First-principles data

At the r2SCAN+U+rVV10 shifted to the HSE06 gap level, the manganese aluminum chloride MnAlCl₅ in C2/c shows a refractive index at 589 nm nearly parallel to a* of 1.72, a refractive index along the b axis at 589 nm of 1.73 and a n at 589 nm along the indicatrix axis 9° from the crystallographic c axis of 1.76. When MnAlCl5 (phase not stated) is measured, the refractive index is 1.73 (single crystal, at 589 nm, least principal value).
According to r2SCAN+rVV10 shifted to the HSE06 gap, C₆H₁₈N₁₆O₆ in P1̄ has a n (λ = 589 nm, E at 36° to b) of 1.50, a n at 589 nm along the indicatrix axis 30° from the crystallographic c axis of 1.90 and a n(589 nm) at 46° from the a axis of 2.28.
At the r2SCAN shifted to the HSE06 gap level, the bismuth magnesium oxide Bi₂Mg₄O₉ in P3̄c1 shows a refractive index at 589 nm (E ⊥ c) of 2.20 and a refractive index n in the crystallographic c direction at λ = 589 nm of 2.11.
According to r2SCAN+rVV10 shifted to the HSE06 gap, LiPuBr3 in P21/m has a refractive index along the b axis at 589 nm of 0.79, a n at 589 nm along the indicatrix axis 27° from the crystallographic c axis of 1.70 and a n(589 nm) at 23° from the a axis of 1.97.
At the r2SCAN+rVV10 shifted to the HSE06 gap level, C2H2N8O3Pb in C2/c shows a refractive index along the b axis at 589 nm of 1.71, an index of refraction at 589 nm almost perpendicular to the ab-plane of 2.15 and a n(589 nm) at 4° from the a axis of 2.19.
According to r2SCAN shifted to the HSE06 gap, the calcium aluminum nitride Ca₃AlN₃ in Cmcm has a refractive index for 589 nm light polarised parallel to the a-axis of 3.12, a refractive index along the b axis at 589 nm of 2.49 and a refractive index n in the crystallographic c direction at λ = 589 nm of 2.51.
At the r2SCAN+U shifted to the HSE06 gap level, the chromium tin fluoride CrSnF₄ in I4₁md shows a refractive index at 589 nm (E ⊥ c) of 1.76 and a refractive index n in the crystallographic c direction at λ = 589 nm of 1.81.
According to r2SCAN+rVV10 shifted to the HSE06 gap, HgUO₂(TeO₃)₂ in C2/m has a refractive index along the b axis at 589 nm of 2.05, a refractive index at 589 nm nearly parallel to a* of 2.05 and a n at 589 nm along the indicatrix axis 5° from the crystallographic c axis of 2.15.
According to r2SCAN+U shifted to the HSE06 gap, the potassium nickel fluoride K₂NiF₅ in P4/mmm has a refractive index at 589 nm (E ⊥ c) of 1.53 and a refractive index n in the crystallographic c direction at λ = 589 nm of 1.46.
According to r2SCAN+rVV10 shifted to the HSE06 gap, the rubidium magnesium arsenide Rb₂Mg₅As₄ in Cmcm has a refractive index for 589 nm light polarised parallel to the a-axis of 3.07, a refractive index along the b axis at 589 nm of 3.13 and a refractive index n in the crystallographic c direction at λ = 589 nm of 3.10.
At the r2SCAN shifted to the HSE06 gap level, GdTbAg2Se4 in Cmm2 shows a refractive index for 589 nm light polarised parallel to the a-axis of 3.11, a refractive index along the b axis at 589 nm of 3.10 and a refractive index n in the crystallographic c direction at λ = 589 nm of 3.06.
According to r2SCAN+rVV10 shifted to the HSE06 gap, Li₂SeI₆ in R3̄ has a refractive index at 589 nm (E ⊥ c) of 3.71 and a refractive index n in the crystallographic c direction at λ = 589 nm of 3.62.
At the r2SCAN shifted to the HSE06 gap level, Cu2HfTeSe2 in C2/m shows a n(589 nm) at 19° from the a axis of 3.68, a refractive index along the b axis at 589 nm of 3.74 and a n at 589 nm along the indicatrix axis 12° from the crystallographic c axis of 4.22.
At the r2SCAN+rVV10 shifted to the HSE06 gap level, Tl2PuO2Cl4 in C2/m shows a n(589 nm) at 37° from the a axis of 2.12, a refractive index along the b axis at 589 nm of 2.24 and a n at 589 nm along the indicatrix axis 31° from the crystallographic c axis of 2.26.
According to r2SCAN+U shifted to the HSE06 gap, CrSnVO6 in P42nm has a refractive index at 589 nm (E ⊥ c) of 2.88 and a refractive index n in the crystallographic c direction at λ = 589 nm of 3.14.
At the r2SCAN+rVV10 shifted to the HSE06 gap level, C₁₄H₁₄N₆O in Cc shows a n at 589 nm along the indicatrix axis 39° from the crystallographic c axis of 1.70, a refractive index along the b axis at 589 nm of 1.72 and a n(589 nm) at 31° from the a axis of 1.77.
According to r2SCAN+rVV10 shifted to the HSE06 gap, Co(CH₄N₂S)₂(SCN)₂ in P1̄ has a n(589 nm) at 35° from the a axis of 1.73, a n (λ = 589 nm, E at 36° to b) of 1.88 and a n at 589 nm along the indicatrix axis 33° from the crystallographic c axis of 2.21.
At the r2SCAN+U shifted to the HSE06 gap level, V3O4F2 in Pc shows a refractive index at 589 nm nearly parallel to a* of 2.58, a n at 589 nm along the indicatrix axis 4° from the crystallographic c axis of 3.20 and a refractive index along the b axis at 589 nm of 4.06.
According to r2SCAN+rVV10 shifted to the HSE06 gap, C₆H₄Cl₂MnN₂ in P2₁/c has a refractive index at 589 nm nearly parallel to a* of 1.57, a n at 589 nm along the indicatrix axis 8° from the crystallographic c axis of 1.74 and a refractive index along the b axis at 589 nm of 1.92.
According to r2SCAN+rVV10 shifted to the HSE06 gap, the rubidium lithium niobium sulfide Rb₂LiNbS₄ in P1̄ has a n(589 nm) at 24° from the a axis of 2.22, an index of refraction at 589 nm almost perpendicular to the ab-plane of 2.25 and a n (λ = 589 nm, E at 16° to b) of 2.27.
At the r2SCAN+rVV10 shifted to the HSE06 gap level, C8H12HgN2S2 in C2/c shows a n at 589 nm along the indicatrix axis 39° from the crystallographic c axis of 1.91, a refractive index along the b axis at 589 nm of 2.07 and a n(589 nm) at 50° from the a axis of 2.30.
At the r2SCAN shifted to the HSE06 gap level, the potassium magnesium aluminum fluoride KMgAlF₆ in Imma shows a refractive index for 589 nm light polarised parallel to the a-axis of 1.36, a refractive index along the b axis at 589 nm of 1.35 and a refractive index n in the crystallographic c direction at λ = 589 nm of 1.35.
According to r2SCAN+rVV10 shifted to the HSE06 gap, the sodium barium bismuth arsenide Na₃Ba₃Bi₂As in P6̄2m has a refractive index at 589 nm (E ⊥ c) of 3.97 and a refractive index n in the crystallographic c direction at λ = 589 nm of 3.46.
According to r2SCAN shifted to the HSE06 gap, the yttrium zirconium sulfide Y₂ZrS₅ in Pnma has a refractive index for 589 nm light polarised parallel to the a-axis of 3.01, a refractive index along the b axis at 589 nm of 3.11 and a refractive index n in the crystallographic c direction at λ = 589 nm of 3.01.